DFT results

Calculations on an In atom (bonded to 5 O at 2.06 to 2.31 Å) (the higher in coupling of 2 such) in amorphous phase of InGaZnO4 (3 K/ps quench) (no defects, quench #5) with LAK on r2SCAN geometries (remark: such values missed their lab check, which had only other elements; a learned potential made the glass) yield a C_Q (e²qQ/h) of ¹¹⁵In of 317 MHz.